Computed values

## Sr3FeTiO7 in I4mm, no. 107
DFT-r2SCAN results
mass density: 5.25 g/cm^3
E_hull (compound itself excluded from the hull): 5 meV per atom
E_coh: 5.79 eV atom⁻¹
N(E_F): 0.07 per eV per atom

## ZnAs2 in P-3m1, no. 164
r2SCAN+rVV10 results
mass density: 6.41 g/cm^3
E_hull (compound itself excluded from the hull): 302 meV per atom
E_coh: 2.50 eV atom⁻¹
N(E_F): 0.35 per eV per atom
lab value: ZnAs2 (P21/c): density 5.08 g/cm³

## La3AlO6 in Cmc2_1, no. 36
DFT-r2SCAN results
mass density: 5.76 g/cm^3
E_hull (compound itself excluded from the hull): 23 meV per atom
E_coh: 6.87 eV atom⁻¹

## Al15Sn8MoO32 in P1
DFT-r2SCAN results
mass density: 4.07 g/cm^3

## PbMo6S8 in R-3, no. 148
DFT-r2SCAN results
mass density: 5.99 g/cm^3
E_hull (compound itself excluded from the hull): -14 meV per atom
E_coh: 4.81 eV atom⁻¹
N(E_F): 0.54 per eV per atom
lab value: density 6.18 g/cm³ (Chevrel)

## Mg7In5 in C2/m, no. 12
DFT-r2SCAN results
mass density: 4.46 g/cm^3
E_hull (compound itself excluded from the hull): 46 meV per atom
E_coh: 2.08 eV atom⁻¹
N(E_F): 0.38 per eV per atom

## CaDy3Mn4Si4 in P4mm, no. 99
DFT-r2SCAN results
mass density: 6.12 g/cm^3
E_hull (compound itself excluded from the hull): 18 meV per atom
N(E_F): 0.58 per eV per atom

## CaAg24Mg7F48 in P-1, no. 2
DFT-r2SCAN results
mass density: 5.73 g/cm^3
E_hull (compound itself excluded from the hull): 34 meV per atom
E_coh: 3.57 eV atom⁻¹

## Sc2Mg4Co in I4/mmm
DFT-r2SCAN results
mass density: 2.81 g/cm^3
E_hull (compound itself excluded from the hull): 8 meV per atom
E_coh: 2.93 eV atom⁻¹
N(E_F): 0.36 per eV per atom

## MgCd2Te3 in Cc, no. 9
DFT-r2SCAN results
mass density: 5.03 g/cm^3
E_hull (compound itself excluded from the hull): 2 meV per atom
E_coh: 2.51 eV atom⁻¹

## Cd3(PO4)2 in P2_1/c, no. 14
DFT-r2SCAN results
mass density: 5.05 g/cm^3
E_hull (compound itself excluded from the hull): -50 meV per atom
E_coh: 4.54 eV atom⁻¹
lab value: density 5.17 g/cm³

## Ba7Sr8NiO16 in C2/m, no. 12
DFT-r2SCAN results
mass density: 5.54 g/cm^3
E_hull (compound itself excluded from the hull): 107 meV per atom
E_coh: 5.13 eV atom⁻¹

## Hf8AsTe7Se32 in C2/m, no. 12
vdW-DF-cx results
mass density: 6.65 g/cm^3
E_hull (compound itself excluded from the hull): 53 meV per atom
N(E_F): 0.19 per eV per atom

## BaAg2GeS4 in I-42m, no. 121
r2SCAN+rVV10 results
mass density: 4.95 g/cm^3
E_hull (compound itself excluded from the hull): -31 meV per atom
E_coh: 4.05 eV atom⁻¹
lab value: density 4.898 g/cm³ (tetragonal, calculated from X-ray cell)

## CaSmGa in P6_3/mmc, no. 194
DFT-r2SCAN results
mass density: 5.39 g/cm^3
E_hull (compound itself excluded from the hull): -23 meV per atom
N(E_F): 0.14 per eV per atom

## Li3BaGe2 in C2/m, no. 12
DFT-r2SCAN results
mass density: 3.97 g/cm^3
E_hull (compound itself excluded from the hull): 50 meV per atom
E_coh: 2.87 eV atom⁻¹
N(E_F): 0.28 per eV per atom